Compound	Symmetry	System	Method	Remark	Result
amorphous In-Ga-Zn oxide (In:Ga:Zn = 2:1:3)	-	In atom (bonded to 4 O; to 6 O without the defect; 2.64 Å from the defect) at an O vacancy (charge +2; the missing O was bonded to 3 In and 1 Zn; nearest metals Zn at 2.1 Å, In at 2.2 Å, In at 2.4 Å, In at 2.6 Å and In at 3.5 Å)	HSE06 on r2SCAN geometries	such values missed their lab check, which had only other elements; a learned potential made the glass; includes a lasting rearrangement of the glass	indium-115 quadrupolar coupling C_Q -138 MHz
W_2 cluster on the clean m-ZrO2(-111) surface	-	-	r2SCAN+rVV10	this method missed its lab check; reactions weren't searched for, so a lower one may exist	ΔE (surface-bond-breaking vs lowest-energy intact configuration) -0.59 eV
amorphous indium gallium zinc oxide with an atomic ratio of In:Ga:Zn = 1:1:4	-	Zn atom (bonded to 4 O; 2.81 Å from the defect) at an O vacancy holding one H (charge +1; as H on metal; the missing O was bonded to 1 Ga and 2 Zn; nearest metals Ga at 1.8 Å, Zn at 2.1 Å, Zn at 2.8 Å, Zn at 3.2 Å and Zn at 3.3 Å)	HSE06 on r2SCAN geometries	such values missed their lab check; a learned potential made the glass	⁶⁷Zn C_Q -33.5 MHz
Au5 cluster adsorbed on monolayer MoTe2	-	lowest total energy among the structures sampled, no cluster-surface reaction	r2SCAN+rVV10	this method missed its lab check; the program warned about an electronic state; the flat form isn't level	cluster binding energy per atom vs. separated adatoms on the surface (positive = bound) 1.05 eV; E_(N−1) + E1 − EN (adsorbed clusters and isolated adatom) 1.22 eV; energy per metal atom referenced to the bulk phase of the metal 1.38 eV; cluster binding energy per atom with respect to atoms in vacuum (> 0 if bound) 2.44 eV; fragmentation energy into adsorbed clusters of 3 and 2 atoms 1.57 eV
OsAl	Pm-3m	free-standing 2.97 nm thick (110) film, 14 atomic layers, 300 K, current along [1-10]	PBEsol + non-self-consistent spin-orbit coupling on rescaled r2SCAN geometries	not checked against measurements	Sharvin conductance per unit width 32.0 G₀/nm; area-normalized ballistic conductance 0.836 ×10¹⁵ S/m²; (G_bal/A)/(G_bal/A)_bulk 0.669; conductivity normalised by its bulk value at the same constant τ 0.529
Al7BN8	Cm, no. 8	Nb atom occupying an Al lattice site, ordered alloy, Wyckoff position 4b, coordinated by 4 N at an average distance of 1.90 Å	DD-RSH-CAM	less sure for a partly filled d or f shell	charge-state transition level (+2/+1) referenced to the VBM 3.43 eV; charge-state transition level (+2/+1) under the CBM 2.47 eV; charge-state transition level (+1/0) referenced to the VBM 3.93 eV; charge-state transition level (+1/0) under the CBM 1.97 eV; charge-state transition level (0/−1) referenced to the VBM 4.82 eV; charge-state transition level (0/−1) under the CBM 1.08 eV
La on Hf's site in a stack of amorphous HfO2 and amorphous SiO2 between TiN(001) electrodes with 1.7 more O per nm²	-	5.9 Å from the electrode's outer plane at interface 1 (with the amorphous HfO2), in the amorphous HfO2, at a site bonded to 7 O, 8.6×10¹³ per cm²	r2SCAN	one site in one model; includes another atom's leaving its site; includes a wider rearrangement of the stack; not checked against measurements	E_form at the electrode EF vs. dhcp La and hcp Hf -1.23 eV
α-Ga2O3:Si (R-3c) with Si_Ga on 3.12% of Ga sites, 1.3×10²¹ cm⁻³	-	neutral dopants in a periodic supercell, undoped r2SCAN lattice parameters, without SOC	HSE06 on r2SCAN geometries	not checked against measurements	band velocity at the Fermi surface normalized to the undoped band's (corrected for the dopant array's band folding) 1.01; Bloch character of the unfolded band at the Fermi energy 99 %; Si band character at EF 0.8 %; projection of the pristine host band onto the atom the dopant replaces, at the Fermi surface 1.6 %
a-InGaO (In:Ga = 1:1)	-	O atom (bonded to 1 In and 2 Ga; 1.90 Å from the defect) at interstitial H (charge +1; as a hydroxyl; nearest metals Ga at 2.4 Å, Ga at 2.5 Å, Ga at 2.5 Å, Ga at 2.6 Å and In at 3.2 Å)	r2SCAN	not checked against measurements; a learned potential made the glass; without the cell's charged background, about 0.2 eV higher per unit of positive charge; with the core hole its sign may differ	O 1s BE shift (initial state only) vs. mean O BE of the defect-free film 0.08 eV; initial-state O 1s core-level shift (CLS) from the same atom's binding energy in the pristine structure 0.45 eV
α-Al2O3	-	Ta interstitial, net spin moment: 2 μB for charge +1, 1 μB for charge 0	HISS	such values missed their lab check	structural relaxation energy of the q = +1 state from the atomic positions of the q = 0 state 1.88 eV; dimensionless Huang–Rhys coupling constant S for the defect relaxing in charge state +1 from its charge 0 geometry 49; effective phonon frequency ħΩ for charge state +1 in the +1/0 configuration coordinate diagram 33 meV; structural relaxation energy of the q = 0 state from the atomic positions of the q = +1 state 1.31 eV; dimensionless Huang–Rhys coupling constant S for the defect relaxing in charge state 0 from its charge +1 geometry 31; effective phonon frequency ħΩ for charge state 0 in the +1/0 configuration coordinate diagram 34 meV
O-site-doped In2O3 (Ia-3) with [Br]/([Br] + [O]) = 1.04% (4.8×10²⁰ cm⁻³)	-	neutral dopants in a periodic supercell, undoped r2SCAN lattice parameters, without SOC	TASK on r2SCAN geometries	not checked against measurements	height of the Fermi level above the conduction band bottom for rigid-band doping of the pure crystal to the same free-electron density 0.758 eV; DOS at the Fermi level in the rigid-band approximation (undoped host, same electron density) 1.1e+21 per eV per cm³
Si0.5Ge0.5(100)-(2×1), with one H on each dimer atom	-	etch step (*Si)SiH3 + *Ge-H → *Si-*Ge + SiH4(g) (SiH4 leaving, with a neighbour's H; once the site has reacted with 2 H2), at the Si that starts bonded to H at 1.48, H at 1.49, H at 1.49 and Si at 2.35 Å, whose 2.35 Å bond breaks, 1.22 nm² cell	r2SCAN+rVV10	this method missed its lab check on desorption; may include the relief of strain in an etched pit; one random arrangement of the alloy	ΔEr (final state: separated products) 1.94 eV
Ni(PF3)4* dissociation to Ni(PF3)3* and PF3* on Al–Ni-terminated NiAl(110) with an adlayer of 12.2 Al atoms nm⁻²	-	lateral cell area: 1.64 nm²	harmonic transition-state theory on RPBE//rev-vdW-DF2	may be too fast, as any rise to the separated fragments isn't counted	log10 of the reaction probability per gas-surface collision at 300 °C -20.2
Cu	Fm-3m, no. 225	solute element Pb at the (111)-oriented free surface, Pb substituting for a surface-layer Cu atom at the foot of the close-packed B-type step (triangular microfacet) on unreconstructed vicinal (332), terrace width 11.7 Å, one Pb per 7.6 Å of step	PBEsol	-	vertical position with respect to the bulk-terminated step edge (positive upward) -1.50 angstrom; lateral distance from the unrelaxed step edge (positive towards the lower terrace) 1.05 angstrom; minimum Pb-Cu distance 2.54 angstrom
zinc-blende ZnS	-	W interstitial	DD-RSH-CAM	a lower state may be missing; this method missed its lab check on levels	PL FWHM (300 K, hole capture, initial charge +1) 0.33 eV
bare Mo(110)	-	band of the C-C stretch of CH3 bonded to C (mixed with the rock of CH3 bonded to C; the 2nd highest in wavenumber of 3 such; one mode per cell) at the reacting site after the step SiH3(NiPr2) → SiH3* + NiPr2*, 1.1 nm² cell	rev-vdW-DF2	not checked against measurements; the product may have lower forms	absolute IR intensity A per cell (E-field perpendicular to the surface) 0.0 km/mol
aqueous equilibrium [Ce(H2O)8]³⁺ + CH3O3S⁻ ⇌ [Ce(CH3O3S)(H2O)8]²⁺	-	ligand, in any protonation state: methanesulfonate	ωB97M-V/SMD//B3LYP-D4 with 12 explicit outer waters	this method missed its lab check; the method's mean absolute error on like measurements is 2.5 log units	common logarithm of the equilibrium binding constant at 25 °C 3.8; standard molar Gibbs energy of reaction at 25 °C -21.7 kJ mol⁻¹
α-cristobalite SiO2(101) slab with 4.9 single Si–OH groups per square nanometer of surface	-	reaction O-AlMe(OiPr)* + OH → O-Al(OiPr)(CH2)* + H2O (hydrogen abstraction by a radical; following O-H* + AlMe2(OiPr) → O-AlMe(OiPr)* + CH4; the grafted Al is bonded to one O and one OH of the surface), lateral cell size 1.63 nm²	r2SCAN+rVV10	-	shift in the cell's dipole toward the vacuum after the step and purge of any gaseous product, referenced to the pre-step surface 0.08 e Å
the reaction SiI2CH2CHCH2* → CH2CHCH2* + SiI2* on Co/Si-terminated CoSi2(110)	-	-	optB88-vdW//rev-vdW-DF2	the same calculation in rev-vdW-DF2 missed its lab check; no saddle, and the path may rise further	activation energy along the proposed path, from the adsorbed reactant 1.02 eV
a-InZnO (In:Zn = 1:2)	-	Zn atom (with a share of the trapped electrons; neighbours O at 1.95, 2.01 and 2.05 Å; nearest metal In at 2.56 Å; 4.64 Å from the defect) at interstitial H (charge -1; as a hydroxyl; nearest metals Zn at 2.5 Å, Zn at 2.7 Å, In at 2.8 Å, Zn at 2.8 Å and In at 3.1 Å)	r2SCAN ΔSCF	not checked against measurements; a learned potential made the glass; it may ionize in a larger cell; metals trap two of the electrons, and in HSE06 such forms are almost never as stable as charge +1; includes a lasting rearrangement of the glass; without the cell's charged background, about 0.2 eV higher per unit of positive charge	Zn 2p XPS binding energy shift vs. the mean over Zn atoms in the defect-free film 0.12 eV
H interstitial near the interfaces of a Hf0.5Zr0.5O2/SiO2/Si(001) gate stack	-	0.7 Å into the amorphous SiO2 from interface 1, the upper (001) face of Si against SiO2, bonded to 2 Si at charge +1, bonded to 1 Si at charge -1, Fermi level at the VBM of Si, against H2 molecules	HISS	one site in one model; not converged with the cell's size; its depth differs with its charge; not checked against measurements	formation energy for a defect charge of -1 2.28 eV
beta-Ga2O3	-	complex of a C atom occupying an O lattice site and a Li atom occupying a Ga lattice site, charge +1, spin 1/2, on the Ga site with 6 O at a mean 2.00 Å and the O site with 4 Ga at a mean 2.01 Å, about Cs symmetry, nucleus: O with 4 Ga at 1.85 to 2.09 Å, 3.87 Å from the atom with the most spin, mean of 2 alike	PBEsol on HSE06 geometries	this charge is never the stable one	isotropic ¹⁷O hyperfine constant A_iso -7.06 MHz; ¹⁷O anisotropic hfi parameter (A∥ − a)/2 -1.28 MHz; e²qQ/h for ¹⁷O -2.75 MHz; spin-up minus spin-down electron count in the atom's Voronoi cell 0.008 electrons
ordered Mg0.25Zn0.75Se	P-43m, no. 215	Bi atom occupying a Zn lattice site, alloy with an ordered atomic arrangement	HSE06	spin-orbit coupling matters here, and is left out; a lower state may be missing; the host's gap may be too narrow	charge-state transition level (+1/0) referenced to the VBM 2.17 eV; charge-state transition level (+1/0) under the CBM 0.47 eV
wurtzite AlN	P63mc	Y on Al's site next to Zn on Al's site, charge +1, spin 1, about C1 symmetry, nucleus: Al with 4 N at 1.85 to 1.88 Å, 1.87 Å from the atom with the most spin	HSE06	the isotropic part lacks core polarization	²⁷Al isotropic hyperfine coupling constant -12.6 MHz; ²⁷Al anisotropic hyperfine constant b (A∥ = a + 2b) 0.42 MHz
Al0.75Sc0.25N in the zinc blende structure with silicon occupying 8.33% of the cation sites and carbon 8.33% of the anion sites	-	stress-free, Al32Sc12Si4C4N44 SQS supercell, one configuration	r2SCAN+rVV10	not checked against measurements	total energy relative to the wurtzite structure 102.8 meV per formula unit
elementary step Rh(acac)(CO)2* → Rh(acac)(CO)* + CO* on the rhodium (211) surface predosed with 4.5 Si per nm²	-	1.78 nm² cell, acac: acetylacetonate	r2SCAN+rVV10//rev-vdW-DF2	the same calculation in rev-vdW-DF2 missed its lab check on clean surfaces' barriers; the slab's lower magnetic state isn't used; it binds differently on the clean surface	coverage-induced shift of the transition-state energy from its clean-surface value, both relative to the gas phase 1.11 eV
clean Co(0001) single-crystal surface	-	ordered monolayer of the thiol C18H38S (R-SH → RS* + ½ H2, R = octadecyl), coverage 5.44 molecules nm⁻², 2 per surface cell	optB88-vdW on rev-vdW-DF2 geometries	not checked against measurements; noisy by about 0.05 eV	φ (uncoated substrate) 5.24 eV
the reaction SiHCl3* → SiCl3* + H* on Ni-terminated δ-Ni2Si(100) (axes b < a < c) precovered with 13.4 Si per nm²	-	1.05 nm² cell	optB88-vdW//rev-vdW-DF2	the same calculation in rev-vdW-DF2 missed its lab check on clean surfaces' barriers; the surface itself rearranges	forward activation barrier from the adsorbed reactant 0.63 eV; reverse activation barrier from the separately adsorbed products 1.81 eV; ETS − E(gas-phase reactant) 0.05 eV
antipolar orthorhombic Pbca ZrO2 with a zinc cation fraction of 3.12% and a compensating oxygen-vacancy concentration of 1.56% of O sites	-	epitaxially strained to the (111) plane of the polar phase at +2% biaxial strain, in its own lowest-energy orientation, single Zr31ZnO63 SQS	PBEsol	not checked against measurements	shortest pseudocubic lattice parameter 5.077 angstrom; median of the three pseudocubic lattice parameters 5.115 angstrom; largest pseudocubic lattice parameter 5.296 angstrom
clean GaAs(110)	-	reaction P2(g) → P2* (adsorption of a growth species), 1.35 nm² cell	rev-vdW-DF2//r2SCAN+rVV10	not checked against measurements	adsorption energy Ead (more negative means stronger binding) -0.92 eV
clean Ag(111) single-crystal surface	-	ordered monolayer of the phosphonic acid C11H23O3P (R-PO(OH)2 → RPO3H* + ½ H2, R = undec-10-enyl), coverage 4.63 molecules nm⁻², 1 per surface cell	rev-vdW-DF2	not checked against measurements	ΔE_rxn per molecule (vs uncoated surface + gas, negative if favourable) -1.85 eV; ΔE_rxn per unit area (vs uncoated surface + gas, negative if exothermic) -8.6 eV/nm²; φ (uncoated substrate) 4.77 eV
step CHNH* → CH* + NH* on the (001) surface of η2-CuAl (b < c < a) with Al/Cu termination	-	-	harmonic transition-state theory on optB88-vdW//rev-vdW-DF2	the same calculation in rev-vdW-DF2 missed its lab check on barriers	log10(k1/s⁻¹), forward step, T = 200 °C -1.8; log10(k1/s⁻¹), forward step, T = 300 °C 0.9; log10(k1/s⁻¹), forward step, T = 400 °C 2.7; log10(k_rev/s⁻¹) at 300 °C, per site at unit coverages 0.2